Within DFT-r2SCAN, Ba2MgAu (R3m, rhombohedral) is found to have an energy of formation of -0.41 eV/atom.
Within HSE12s, Cs5CuAs2 (R-3m, rhombohedral) is found to have a theoretical band gap of 1.42 eV.
Within DFT-PBEsol, Fe6GaGe (P-6m2, hexagonal) is found to have a lattice constant a of 5.076 Å and a lattice constant c of 4.125 Å.
Within r2SCAN+SOC, bismuth replacing silicon (site 2 of 2) in Mg3FeAl9Si5 (P31m, trigonal) (1 of 15 replaced) is found to have a density of states within about 0.4 eV of the Fermi level of 0.227 states/eV per atom.
Ca2Mn3ReO16 (Cm, monoclinic) was studied in GAM, where its theoretical band gap equals 1.68 eV.
Within DFT-PBEsol, molybdenum replacing cadmium in zinc-blende CdTe (1 of 16 replaced) (remark: doubtful: a missing or small moment may come from starting with too little spin, or none) is found to have a substitution energy of 3.61 eV.
Within rVV10, a neutral vacant bismuth site (site 1 of 2) in Bi2Sb4SeTe8 (P3m1, trigonal) (periodic cell with 45 atoms) is found to have a theoretical gap between filled and empty levels of 0.000 eV.
CaLa2Zn(001) surface (Immm, orthorhombic) (18.4 Å slab) was studied in DFT (LDA), where its work function equals 2.70 eV.
Within DFT (LDA), WIrO4(010) surface (Cmmm, orthorhombic) (6.7 Å slab) is found to have a work function of 5.35 eV.
Within DFT-PBEsol, Al5P2As2Sb(010) surface (Cm, monoclinic) (6.0 Å slab) is found to have a theoretical smallest direct gap of 0.391 eV.
YCuOSe (P4/nmm, tetragonal) was studied in SevenNet-0 (machine-learned potential), where its volume equals 16.6 Å³/atom.
Within DFT-HSE06, Ti4IrCu(110) surface (P4/mmm, tetragonal) (8.5 Å slab) (remark: doubtful: it includes the strain energy of another functional's geometry) is found to have a surface energy of 2.26 J/m2.